Relaxed structures from a DFT study of HfI adsorbed on Hf/N-terminated HfN(100)

They can include metastable forms and reference structures, such as a clean host or a free molecule. Learned potentials proposed many of the starting structures, and made any amorphous part.

A slab (Hf41IN40, net moment 1.2 μB), relaxed in rev-vdW-DF2 with the first 40 atoms held:
82
Lattice="10.1277 0 0 0 10.1277 0 0 0 25" pbc="T T F"
N 0.01 0 6
Hf 5.074 0 6
N 3.048 1.013 6
Hf 8.112 1.013 6
Hf 1.023 2.026 6
N 6.087 2.026 6
Hf 4.061 3.038 6
N 9.125 3.038 6
N 2.035 4.051 6
Hf 7.099 4.051 6
Hf 0.01 5.064 6
N 5.074 5.064 6
Hf 3.048 6.077 6
N 8.112 6.077 6
N 1.023 7.089 6
Hf 6.087 7.089 6
N 4.061 8.102 6
Hf 9.125 8.102 6
Hf 2.035 9.115 6
N 7.099 9.115 6
Hf 0.01 0 8.265
N 5.074 0 8.265
Hf 3.048 1.013 8.265
N 8.112 1.013 8.265
N 1.023 2.026 8.265
Hf 6.087 2.026 8.265
N 4.061 3.038 8.265
Hf 9.125 3.038 8.265
Hf 2.035 4.051 8.265
N 7.099 4.051 8.265
N 0.01 5.064 8.265
Hf 5.074 5.064 8.265
N 3.048 6.077 8.265
Hf 8.112 6.077 8.265
Hf 1.023 7.089 8.265
N 6.087 7.089 8.265
Hf 4.061 8.102 8.265
N 9.125 8.102 8.265
N 2.035 9.115 8.265
Hf 7.099 9.115 8.265
Hf 8.12 1.024 10.519
Hf 1.018 2.05 10.523
Hf 4.041 3.047 10.524
Hf 7.123 4.06 10.52
Hf 3.024 6.07 10.523
Hf 6.099 7.085 10.524
Hf 9.129 8.079 10.522
Hf 2.029 9.104 10.523
Hf 5.075 10.125 10.522
N 0.011 0.001 10.563
N 3.045 1.011 10.559
N 6.082 2.032 10.556
N 9.127 3.039 10.571
N 2.033 4.055 10.561
Hf 0.013 5.061 10.627
N 5.074 5.064 10.561
N 8.115 6.073 10.567
N 1.019 7.089 10.571
N 4.06 8.096 10.558
N 7.106 9.117 10.555
Hf 3.054 1.005 12.705
Hf 6.078 2.018 12.698
Hf 5.069 5.062 12.705
Hf 4.074 8.111 12.704
Hf 7.092 9.127 12.702
Hf 0.009 10.126 12.705
N 5.072 0.002 12.847
N 1.033 1.988 12.788
N 4.096 3.021 12.802
Hf 9.11 2.999 12.811
Hf 2.079 4.027 12.825
N 7.057 4.034 12.784
N 0.002 5.067 12.793
N 3.082 6.093 12.786
Hf 8.061 6.106 12.81
Hf 1.048 7.124 12.812
N 9.111 8.145 12.787
N 8.11 1.005 12.856
N 6.074 7.096 12.852
N 2.038 9.123 12.857
Hf 10.111 5.077 14.855
I 2.383 3.888 15.87

A slab (Hf41IN40, net moment 1.5 μB), relaxed in rev-vdW-DF2 with the first 40 atoms held:
82
Lattice="10.1277 0 0 0 10.1277 0 0 0 25" pbc="T T F"
N 0.01 0 6
Hf 5.074 0 6
N 3.048 1.013 6
Hf 8.112 1.013 6
Hf 1.023 2.026 6
N 6.087 2.026 6
Hf 4.061 3.038 6
N 9.125 3.038 6
N 2.035 4.051 6
Hf 7.099 4.051 6
Hf 0.01 5.064 6
N 5.074 5.064 6
Hf 3.048 6.077 6
N 8.112 6.077 6
N 1.023 7.089 6
Hf 6.087 7.089 6
N 4.061 8.102 6
Hf 9.125 8.102 6
Hf 2.035 9.115 6
N 7.099 9.115 6
Hf 0.01 0 8.265
N 5.074 0 8.265
Hf 3.048 1.013 8.265
N 8.112 1.013 8.265
N 1.023 2.026 8.265
Hf 6.087 2.026 8.265
N 4.061 3.038 8.265
Hf 9.125 3.038 8.265
Hf 2.035 4.051 8.265
N 7.099 4.051 8.265
N 0.01 5.064 8.265
Hf 5.074 5.064 8.265
N 3.048 6.077 8.265
Hf 8.112 6.077 8.265
Hf 1.023 7.089 8.265
N 6.087 7.089 8.265
Hf 4.061 8.102 8.265
N 9.125 8.102 8.265
N 2.035 9.115 8.265
Hf 7.099 9.115 8.265
Hf 8.11 1.002 10.522
Hf 1.023 2.025 10.528
Hf 4.063 3.049 10.522
Hf 7.095 4.069 10.52
Hf -0.001 5.066 10.522
Hf 3.067 6.081 10.52
Hf 9.107 8.098 10.52
Hf 2.047 9.113 10.522
Hf 5.078 10.11 10.52
N 3.054 1.014 10.556
N 6.087 2.026 10.56
N 9.12 3.037 10.556
N 2.034 4.057 10.556
N 5.077 5.066 10.57
N 8.11 6.08 10.571
N 1.023 7.089 10.56
Hf 6.086 7.089 10.61
N 4.063 8.099 10.57
N 7.096 9.113 10.571
N 0.012 10.122 10.555
Hf 0.02 0.007 12.706
Hf 3.041 1.023 12.706
Hf 6.087 2.026 12.706
Hf 9.132 3.028 12.706
Hf 2.025 4.044 12.706
Hf 1.023 7.09 12.706
N 5.06 0.038 12.791
N 7.114 4.013 12.792
Hf 5.053 5.028 12.797
N 3.01 6.063 12.792
Hf 8.149 6.056 12.797
N 6.086 7.09 12.783
Hf 4.025 8.123 12.797
N 9.163 8.117 12.791
Hf 7.12 9.152 12.797
N 8.115 1.02 12.856
N 1.023 2.026 12.852
N 4.059 3.032 12.856
N 0.017 5.062 12.856
N 2.029 9.117 12.856
Hf 6.094 7.092 14.911
I 6.122 7.116 17.656

A slab (Hf41IN40, net moment 1.2 μB), relaxed in rev-vdW-DF2 with the first 40 atoms held:
82
Lattice="10.1277 0 0 0 10.1277 0 0 0 25" pbc="T T F"
N 0.01 0 6
Hf 5.074 0 6
N 3.048 1.013 6
Hf 8.112 1.013 6
Hf 1.023 2.026 6
N 6.087 2.026 6
Hf 4.061 3.038 6
N 9.125 3.038 6
N 2.035 4.051 6
Hf 7.099 4.051 6
Hf 0.01 5.064 6
N 5.074 5.064 6
Hf 3.048 6.077 6
N 8.112 6.077 6
N 1.023 7.089 6
Hf 6.087 7.089 6
N 4.061 8.102 6
Hf 9.125 8.102 6
Hf 2.035 9.115 6
N 7.099 9.115 6
Hf 0.01 0 8.265
N 5.074 0 8.265
Hf 3.048 1.013 8.265
N 8.112 1.013 8.265
N 1.023 2.026 8.265
Hf 6.087 2.026 8.265
N 4.061 3.038 8.265
Hf 9.125 3.038 8.265
Hf 2.035 4.051 8.265
N 7.099 4.051 8.265
N 0.01 5.064 8.265
Hf 5.074 5.064 8.265
N 3.048 6.077 8.265
Hf 8.112 6.077 8.265
Hf 1.023 7.089 8.265
N 6.087 7.089 8.265
Hf 4.061 8.102 8.265
N 9.125 8.102 8.265
N 2.035 9.115 8.265
Hf 7.099 9.115 8.265
Hf 5.068 0.024 10.522
Hf 8.101 1.018 10.522
Hf 1.047 2.031 10.522
Hf 7.076 4.047 10.521
Hf 0.021 5.056 10.518
Hf 3.057 6.053 10.52
Hf 6.082 7.078 10.524
Hf 9.122 8.101 10.523
Hf 2.044 9.135 10.523
N 0.008 0.004 10.559
N 3.052 1.015 10.562
N 6.087 2.03 10.572
Hf 4.059 3.035 10.627
N 9.125 3.037 10.563
N 2.037 4.049 10.571
N 5.071 5.061 10.568
N 8.114 6.07 10.554
N 1.029 7.093 10.556
N 4.061 8.103 10.562
N 7.093 9.116 10.557
Hf 9.123 3.04 12.705
Hf 8.124 6.084 12.702
Hf 1.015 7.098 12.698
Hf 4.059 8.108 12.705
Hf 7.108 9.102 12.704
Hf 0.003 10.122 12.705
Hf 3.025 0.97 12.826
N 0.985 2.015 12.786
Hf 6.12 2 12.813
N 4.065 3.047 12.793
Hf 1.997 4.066 12.812
N 7.142 4.065 12.786
Hf 5.103 5.115 12.81
N 3.032 6.12 12.784
N 9.127 8.104 12.849
N 2.018 9.08 12.801
N 5.091 10.093 12.785
N 8.12 1.01 12.857
N 0.002 5.066 12.856
N 6.093 7.102 12.852
Hf 4.073 3.065 14.854
I 2.884 0.667 15.874
